First-principles data

compound  system  method  remark  result
Mg and Hf co-doped wurtzite AlN (25% and 25% of cation sites, respectively)  stress-free, one quasi-random Al24Mg12Hf12N48 cell  HSE06 on r2SCAN+rVV10 geometries  this method missed its lab check  calculated energy band gap (counting any defect levels) 3.08 eV
wurtzite Al0.67Sc0.33N with Ge on 12.5% of the cation sites and compensating vacancies on 4.17% of the cation sites  stress-free, one quasi-random Al24Sc16Ge6N48 cell  HSE06 on r2SCAN+rVV10 geometries  this method missed its lab check  calculated energy band gap (counting any defect levels) 3.43 eV
vacancy-compensated N-doped ZrO$_{2}$ (monoclinic, P21/c) with 3.12% N on anion sites and 1.56% vacancies on O sites  clamped to the polar phase's (001) plane at 0% biaxial strain, in its own lowest orientation, Zr32O61N2 cell  DFT (PBEsol)  not checked against measurements  calculated energy band gap (counting any defect levels) 3.39 eV
perovskite SrTiO3 with 1 Zr for Ti in 4 formula units  (111) film at +2% biaxial strain, space group P1  DFT (PBEsol)  not checked against measurements; for one orientation of the dopants  calculated energy band gap 2.54 eV
wz-AlN with a cation-site In concentration of 16.7%  (0001) film at +1% biaxial strain, one quasi-random Al40In8N48 cell, lowest unconstrained path found for polarization reversal in 48 formula units  HSE06 on r2SCAN+rVV10 geometries  -  calculated energy band gap (at the transition state) 3.81 eV
180° polarization domain wall on (11$\bar{2}$0) in wurtzite-structure AlN  the armchair inversion boundary, at +3% biaxial strain across the polar axis  r2SCAN+rVV10  not checked against measurements; small changes of the gap are unreliable  calculated energy band gap (of a single domain, on the supercell's k-mesh) 4.26 eV; calculated energy band gap (with the walls, on the supercell's k-mesh) 4.15 eV; valence band edge relative to the single-domain value 0.08 eV; conduction band edge energy referenced to the single-domain conduction band edge -0.03 eV
HfO$_{2}$ (Pca2₁) doped with Sn at 3.12% of the cation sublattice  stress-free, one quasi-random Hf31SnO64 cell, uniform polarization reversal with oxygen crossing the cation planes, through Pbcm  HSE06 on r2SCAN+rVV10 geometries  -  calculated energy band gap (at the transition state) 5.55 eV
R-stacked bilayer of trigonal prismatic MoSe$_{2}$ with the top-layer anions directly above the bottom-layer metal atoms  under a vertical pressure of 4 GPa, sites lettered from the bottom, anions in capitals  HSE06 on r2SCAN+rVV10 geometries  not checked against measurements  calculated energy band gap 1.35 eV
polar orthorhombic (Pca21) HfO2 with Sc on 6.25% of the cation sites and compensating vacancies on 1.56% of the O sites  (001) film at -3% biaxial strain, one quasi-random Hf30Sc2O63 cell, uniform polarization reversal through the tetragonal structure  HSE06 on r2SCAN+rVV10 geometries  -  calculated energy band gap (at the transition state) 5.68 eV
gallium-doped Al$_{0.67}$Sc$_{0.33}$N, hexagonal BN-like polymorph with planarity enforced, 33.3% cation-site doping  stress-free, one quasi-random Sc16Al16Ga16N48 cell  DFT (r2SCAN)  the same calculation in HSE06 missed its lab check  calculated energy band gap (counting any defect levels) 2.14 eV
layered hexagonal (held flat) AlN with Sc on 16.7% of the cation sites  clamped to the wurtzite phase's (0001) plane at +3% biaxial strain, one quasi-random Al40Sc8N48 cell  HSE06 on r2SCAN+rVV10 geometries  this method missed its lab check  calculated energy band gap (counting any defect levels) 3.28 eV
cation–anion codoped Pca2₁ Hf$_{0.5}$Zr$_{0.5}$O$_{2}$ (La on 12.5% of cation sites, F on 6.25% of anion sites)  stress-free, one quasi-random Hf14Zr14La4O60F4 cell, uniform polarization reversal with oxygen crossing the cation planes, through Pbcm  HSE06 on r2SCAN+rVV10 geometries  -  calculated energy band gap (at the transition state) 5.28 eV
Ce-doped orthorhombic Pbcn Hf$_{0.5}$Zr$_{0.5}$O$_{2}$ with 6.25% of cation sites doped  clamped to the polar phase's (001) plane at -3% biaxial strain, in its own lowest orientation, one quasi-random Hf15Zr15Ce2O64 cell  HSE06 on r2SCAN+rVV10 geometries  not checked against measurements  calculated energy band gap (counting any defect levels) 4.24 eV
wurtzite Al0.75Sc0.25N with Si on 8.33% of the cation sites and C on 8.33% of the anion sites  stress-free, one quasi-random Al32Sc12Si4C4N44 cell  hybrid DFT (HSE06)  this method missed its lab check  calculated energy band gap (counting any defect levels) 3.64 eV
HfO$_{2}$ (polar orthorhombic Pca2₁) doped with Gd on 6.25% of the cation sublattice and charge-balanced by vacancies on 1.56% of O sites  (001) film at -2% biaxial strain, one quasi-random Hf30Gd2O63 cell  HSE06 on r2SCAN+rVV10 geometries  not checked against measurements; 4f levels left out  calculated energy band gap (counting any defect levels) 4.89 eV
wz-GaN with a cation-site La concentration of 16.7%  (0001) film at +3% biaxial strain, one quasi-random Ga40La8N48 cell, lowest unconstrained path found for polarization reversal in 48 formula units  HSE06 on r2SCAN+rVV10 geometries  -  calculated energy band gap (at the transition state) 2.24 eV
5-layer stack of WSe2 in AbA BcB CbC BaB AbA stacking  sites lettered from the bottom, anions in capitals  HSE06 on r2SCAN+rVV10 geometries  not checked against measurements  calculated energy band gap 1.62 eV
rs-GaN with 12.5 cation% Ca and 12.5 cation% Ti  stress-free, one quasi-random Ga36Ca6Ti6N48 cell  DFT (PBEsol)  the same calculation in HSE06 missed its lab check  calculated energy band gap (counting any defect levels) 1.82 eV
antipolar orthorhombic (Pbca) Hf$_{0.5}$Zr$_{0.5}$O$_{2}$ doped with 3.12 cat.% Mg, charge-compensated by oxygen vacancies on 1.56% of the O sites  clamped to the polar phase's (111) plane at +2% biaxial strain, in its own lowest orientation, one quasi-random Zr16Hf15MgO63 cell  HSE06 on r2SCAN+rVV10 geometries  not checked against measurements  calculated energy band gap (counting any defect levels) 5.35 eV
GdScO$_{3}$ perovskite  (001) film at +2% biaxial strain, space group P21/m  DD-PBE0 on r2SCAN+rVV10 geometries  not checked against measurements; 4f levels left out  calculated energy band gap 6.60 eV
wz-AlN with a cation-site Cr concentration of 8.33%  stress-free, one quasi-random Al44Cr4N48 cell  HSE06 on r2SCAN+rVV10 geometries  this method missed its lab check  calculated energy band gap (counting any defect levels) 2.24 eV
wurtzite-type ZnO containing Sc at 4.17% of cation sites and charge-balancing cation vacancies at 2.08% of cation sites  stress-free, one quasi-random Zn45Sc2O48 cell  HSE06 on r2SCAN+rVV10 geometries  this method missed its lab check  calculated energy band gap (counting any defect levels) 2.50 eV
a (101) superlattice of rutile TiO2 and SiO2  1 and 3 cation planes in turn, stress-free, space group P21  HSE06 on r2SCAN+rVV10 geometries  not checked against measurements  calculated energy band gap 3.22 eV
180° polarization domain wall on (10$\bar{1}$0) in wurtzite-structure GaN  the zigzag inversion boundary IDB*, at +2% biaxial strain across the polar axis  HSE06 on r2SCAN+rVV10 geometries  not checked against measurements; small changes of the gap are unreliable  calculated energy band gap (of a single domain, on the supercell's k-mesh) 2.95 eV; calculated energy band gap (with the walls, on the supercell's k-mesh) 2.92 eV; valence band edge relative to the single-domain value 0.04 eV; conduction band edge energy referenced to the single-domain conduction band edge 0.01 eV